Simulation summary

When a neutral Sc vacancy in ScInN2 [R-3m] (28-atom cell, from the pure elements) is calculated with DFT (PBEsol), the formation energy is 9.00 eV.